PBEsol + non-self-consistent spin-orbit coupling on rescaled r²SCAN geometries run on Ru (#194) (remark: not checked against measurements) finished: bulk ballistic conductance per area at 300 K (along [1-210]) = 1.46 ×10¹⁵ S/m²
RPBE on rescaled r²SCAN geometries run on IrSi (#62) (remark: not checked against measurements) finished: bulk ballistic conductance per area at 300 K (along [010]) = 0.676 ×10¹⁵ S/m²
PBEsol on rescaled r²SCAN geometries run on NiAl (Pm-3m) (remark: not checked against measurements) finished: bulk ballistic conductance per area at 300 K (along [1-10]) = 1.03 ×10¹⁵ S/m²
PBEsol on rescaled r²SCAN geometries run on Al3Ti (#139), Strukturbericht D0_22 (remark: not checked against measurements) finished: bulk ballistic conductance per area at 300 K (along [010]) = 0.550 ×10¹⁵ S/m²
PBEsol on rescaled r²SCAN geometries run on Al (Fm-3m) (remark: not checked against measurements) finished: bulk ballistic conductance per area at 300 K (along [10-1]) = 1.46 ×10¹⁵ S/m²
PBEsol + non-self-consistent spin-orbit coupling on rescaled r²SCAN geometries run on Mo (#229) (remark: not checked against measurements) finished: bulk ballistic conductance per area at 300 K (along [011]) = 1.22 ×10¹⁵ S/m²
PBEsol + non-self-consistent spin-orbit coupling on rescaled r²SCAN geometries run on WSi2 (#139) (remark: not checked against measurements) finished: bulk ballistic conductance per area at 300 K (along [1-10]) = 0.132 ×10¹⁵ S/m²
PBEsol on rescaled r²SCAN geometries run on RhAl (#221) (remark: not checked against measurements) finished: bulk ballistic conductance per area at 300 K (along [1-10]) = 0.423 ×10¹⁵ S/m²
PBEsol on rescaled r²SCAN geometries run on Al3Sc (#221) (remark: not checked against measurements) finished: bulk ballistic conductance per area at 300 K (along [1-21]) = 0.567 ×10¹⁵ S/m²
RPBE on rescaled PBEsol geometries run on Pt (#225) (remark: not checked against measurements) finished: bulk ballistic conductance per area at 300 K (along [001]) = 2.06 ×10¹⁵ S/m²
PBEsol + non-self-consistent spin-orbit coupling on rescaled r²SCAN geometries run on Ru2Si (#62) (remark: not checked against measurements) finished: bulk ballistic conductance per area at 300 K (along [010]) = 0.728 ×10¹⁵ S/m²